DFT results

AlBr/D0_23-ZrAl3(110) (Al-terminated) was studied in r2SCAN+rVV10//rev-vdW-DF2 (remark: the same calculation in rev-vdW-DF2 missed its lab check on binding energies; some starts fell apart, so it may be short-lived), where its ΔG_ads (harmonic approximation, 200 °C, 10 Pa) equals -1.19 eV, its ΔG_ads (harmonic approximation, 300 °C, 10 Pa) equals -0.95 eV and its ΔG_ads (harmonic approximation, 400 °C, 10 Pa) equals -0.72 eV.

the dissociation of Al(N(CH3)2)2(acac)* into Al(N(CH3)2)(acac)* and N(CH3)2* on Al/Ru-terminated RuAl(110) (acac: acetylacetonate) was studied in rev-vdW-DF2 (remark: this method missed its lab check), where its forward activation barrier from the adsorbed reactant equals 0.89 eV and its transition-state energy referenced to the vapour-phase reactant equals -2.07 eV.

The band of the twist of CH2 bonded to two C (mixed with the wag of CH2 bonded to two C; C-C stretch of CH2 bonded to two C; the higher in wavenumber of 2 such; 2 modes per cell) at the reacting site after the step Ru(chd)(CO)3 → Ru(chd)(CO)2* + CO (chd = 1,3-cyclohexadiene) on hydroxylated alpha-Al2O3 (0001) carrying 15.3 × 10¹⁴ bridging OH/cm² (cell area 1.4 nm²) was studied in r2SCAN+rVV10 (remark: not checked against measurements; the product may have lower forms), where its IIR per cell (E ⊥ surface) equals 1.5 km/mol.

4-atom Pt cluster on CH3-covered Si(111) with full coverage of one CH3 on each top-layer Si atom was studied in r2SCAN+rVV10 (remark: this method missed its lab check; reactions weren't searched for, so a lower one may exist), where its relative energy of the surface-bond-cleaving geometry versus the lowest-lying intact geometry equals -5.66 eV.

Within r2SCAN on HSE06 geometries, O on C's site next to Ti on Si's site in 4H-SiC (P63mc) (4H polytype, charge +1, spin 1/2, on the hexagonal site of C and the quasi-cubic site of Si, about Cs symmetry, nucleus: Si with 3 C at 1.83 to 1.86 Å and 1 O at 1.92 Å, 3.04 Å from the atom with the most spin) (remark: the isotropic part lacks core polarization) is found to have an isotropic ²⁹Si hyperfine parameter A_iso of -9.71 MHz and an axial component b of the ²⁹Si hyperfine tensor (A∥ = a + 2b) of 0.26 MHz.

Within HSE, Cr substituting for Ge in argutite (GeO2) (charge +1, spin 1/2, about D2h symmetry, nucleus: O with 3 Ge at 1.87 to 1.92 Å, 3.34 Å from the atom with the most spin, mean of 4 alike) is found to have a ¹⁷O hyperfine coupling (Axx + Ayy + Azz)/3 of -0.66 MHz, an electron–nuclear dipolar coupling constant T for ¹⁷O (A∥ = A_iso + 2T) of -0.20 MHz, a nuclear quadrupole coupling constant of ¹⁷O of 7.98 MHz, a quadrupolar asymmetry parameter ηQ of 0.04, a Voronoi spin population of the atom of -0.002 electrons and a p-orbital spin population in the atom's PAW sphere of -0.002 electrons.

Within GGA-PBEsol, an ordered alloy with S substituting for 1 of 8 N atoms in TiN (Fm-3m) (neutral Ti8N7S cell of symmetry Fm-3m, in tension along [100], other stresses relaxed) is found to have a σ_true (tension, ε = 1%) of 5.16 GPa, a σ_true (tension, ε = 2.5%) of 11.9 GPa, a σ_true (tension, ε = 5%) of 20.7 GPa, a σ_true (tension, ε = 7.5%) of 26.8 GPa, a σ_true (tension, ε = 10%) of 29.7 GPa and a σ_true (tension, ε = 12.5%) of 30.6 GPa.

An In–F defect pair (In_Ga–F_i) in wurtzite GaN (P6_3mc) (charge 0, spin 1/2, about C1 symmetry, nucleus: N with 4 Ga at 1.93 to 1.95 Å, 2.77 Å from the atom with the most spin) was studied in PBEsol on HSE06 geometries (remark: this charge is never the stable one), where its isotropic part of the nitrogen-14 hyperfine tensor equals 8.10 MHz, its ¹⁴N anisotropic hyperfine constant b (A∥ = a + 2b) equals 3.35 MHz, its ¹⁴N quadrupole coupling constant e²qQ/h equals -0.23 MHz and its Voronoi spin population of the atom equals 0.063 electrons.

α-quartz SiO2(0001) with 9.7 F per nm², after adsorbing 0.7 HF per nm² (1.44 nm² cell) was studied in r2SCAN+rVV10 (remark: a rebuilt layer, which a real surface needn't reach), where its average Bader charge, before surface modification, on surface Si atoms that receive 1 added F equals 3.37 e, its mean net atomic charge (Bader) after modification, surface Si with 1 added F neighbors equals 3.37 e, its mean Si–O back-bond length before modification, for back bonds that stay intact, surface Si bonded to 1 of the added F equals 1.614 Å and its dbb(Si–O), mean over intact back bonds, after modification, surface Si bonded to 1 added F equals 1.608 Å.

Within r2SCAN ΔSCF on r2SCAN+rVV10 geometries, a C atom (bonded to O, and to Zr of the surface) of intact adsorbed CO on clean monoclinic ZrO2(-111) slab (at a coverage of 0.75/nm²) (remark: not checked against measurements; less sure, as electrons probably drifted into a level that the hole pulls down) is found to have a C 1s binding energy shift relative to C bonded to O in gas-phase CO of -2.60 eV and an electronic relaxation part of the carbon 1s XPS shift, referenced to C attached to O in CO vapour of -3.57 eV.

Within r2SCAN+rVV10, the ligand transfer F* + BCl3 → Cl* + BFCl2, which hands Cl to the added Zr atom (originally bonded to 6 F) on β-ZrF4(100) with one added ZrF4 unit (1.54 nm² cell) (remark: not checked against measurements) is found to have an adsorption energy before reaction (negative if bound) of -0.68 eV, a reaction energy at infinite separation of both reactants and products of -0.34 eV, a ΔE_rxn (separated reactants → adsorbed products, before desorption) of -0.66 eV and a product desorption energy of 0.32 eV.

Pt(MeCp)Me3 adsorbed on bare monoclinic HfO2(001) (coverage 0.95 per nm², intact) was studied in HSE06-D3//r2SCAN+rVV10 (remark: not checked against measurements; partly dissociated, with a bond stretched by over 18%; the surface is metastable, as it has a lower form; a bond of the surface opens), where its electronic adsorption energy ΔE_ads, exothermic negative equals -2.80 eV.

Within r²SCAN, Ar migration by the interstitial mechanism in OsAl (Pm-3m) (at the highest saddle for diffusion in three dimensions, Ar next to 3 Os and 2 Al, host Os displaced off the lattice sites) (remark: rough, from a coarse k-mesh) is found to have a trace of the relaxation volume tensor of 25.3 Å³.

zinc blende GaN co-doped with 8.33% Sr and 8.33% Hf on the cation sites (fully relaxed, single Ga40Sr4Hf4N48 SQS) was studied in HSE06 on r2SCAN+rVV10 geometries (remark: not checked against measurements), where its energy above the wurtzite phase equals 34.3 meV per formula unit.

Within harmonic transition-state theory on optB88-vdW//rev-vdW-DF2, the reaction MoCp2Cl2* + Zn* → MoCp2Cl* + ZnCl* on Mo(110) (remark: the same calculation in rev-vdW-DF2 missed its lab check on barriers; the barrier may be far too high, as the path may not begin at the reactant's lowest pose; DFT didn't follow the whole path) is found to have a log10 of the forward rate coefficient in s⁻¹ per surface site at 200 °C, for unit coverages of the reactants of -4.7, a log10 of the forward rate coefficient in s⁻¹ per surface site at 300 °C, for unit coverages of the reactants of -1.6 and a log10 of the forward rate coefficient in s⁻¹ per surface site at 400 °C, for unit coverages of the reactants of 0.6.

The band of the antisymmetric Pt-O stretch of O bonded to three Pt (2 modes per cell) at the reacting site after the step MoO2Cl2 → MoOCl2* + O* on clean (111) surface of platinum (cell area 1.1 nm²) was studied in rev-vdW-DF2 (remark: not checked against measurements; the product may have lower forms), where its IIR per cell (E ⊥ surface) equals 0.0 km/mol.